DFT results

At the r2SCANh level, LiSiSe2 (No. 2) shows a ΔE_f of -0.88 eV per atom.
At the r²SCAN level, Ba2Cu2(SO4)Se2 (No. 5) shows a ΔE_f of -1.74 eV per atom.
According to r²SCAN, V5WO12 (Cmmm) has a ΔE_f of -2.61 eV per atom.
According to r2SCAN+U, Ba2In2O5 (Ama2) has a ΔE_f of -2.40 eV per atom.
According to r²SCAN, MgZr12CdC6Te4 (No. 174) has a ΔE_f of -0.88 eV per atom.
According to GGA-PBEsol, V2CP2 (No. 194) has a ΔE_f of -0.56 eV per atom.
At the r2SCAN+D4 level, Si2Te (No. 63) shows a ΔE_f of 0.00 eV per atom.
At the r²SCAN level, TaMo5HTe6Se2 (No. 144) shows a ΔE_f of -0.38 eV per atom.
According to r²SCAN, Al3O4(OH) (No. 2) has a ΔE_f of -2.92 eV per atom.
At the r2SCAN+rVV10 level, Cu2SiSe2S (No. 36) shows a ΔE_f of -0.40 eV per atom.
At the r²SCAN level, Ti2W3N5 (No. 12) shows a ΔE_f of -0.95 eV per atom.
According to r²SCAN, Li2Cu2Mg2PH4Cl9 (No. 1) has a ΔE_f of -1.25 eV per atom.
At the r²SCAN level, MnPt4 (No. 166) shows a ΔE_f of -0.41 eV per atom.
According to r²SCAN, Cu11Hg4Si5Te20 (No. 121) has a ΔE_f of -0.14 eV per atom.
At the HSE level, SrAgCuSiSe4 (No. 82) shows a ΔE_f of -0.88 eV per atom.
At the r²SCAN level, Y2Ir7 (No. 194) shows a ΔE_f of -0.55 eV per atom.
According to r2SCAN+rVV10, K2TiAs2 (No. 72) has a ΔE_f of -0.81 eV per atom.
At the r2SCAN+rVV10 level, Ca4Th3Sn2As8 (No. 166) shows a ΔE_f of -1.30 eV per atom.
At the r2SCAN+D4 level, Hf2O2N (No. 71) shows a ΔE_f of -2.95 eV per atom.
According to r²SCAN, Y2ScPtC (No. 63) has a ΔE_f of -0.79 eV per atom.
According to r2SCAN+rVV10, In7Te10 (No. 155) has a ΔE_f of -0.42 eV per atom.
According to HSE, Sr9Ta5TeO24 (P1) has a ΔE_f of -2.88 eV per atom.
At the r2SCAN+rVV10 level, Ca7PbSe6S2 (No. 123) shows a ΔE_f of -2.14 eV per atom.
At the r²SCAN level, ScTi4N4 (P-3m1) shows a ΔE_f of -1.85 eV per atom.
According to r²SCAN, scheelite lutetium orthovanadate has a ΔE_f of -3.23 eV per atom.
According to r²SCAN, Pr7Ni29Ru6 (No. 174) has a ΔE_f of -0.15 eV per atom.
At the r2SCAN+U level, ε-titanium monoxide shows a ΔE_f of -2.61 eV per atom. When TiO (cubic, Fm-3m) is measured, the formation enthalpy is -519.7 kJ/mol (298 K).
At the r2SCAN+rVV10 level, Ga2AlS4 (R-3m) (no spin) shows a ΔE_f of -0.94 eV per atom.
At the r2SCAN+rVV10 level, MgVS2 (No. 166) shows a ΔE_f of -1.45 eV per atom.
At the r²SCAN level, Os2VAl (No. 225) shows a ΔE_f of -0.57 eV per atom.
According to r²SCAN, K2Cr3S6 (C2/m) has a ΔE_f of -1.16 eV per atom.
At the r²SCAN level, Y2MgPtW2O12 (No. 4) shows a ΔE_f of -2.62 eV per atom.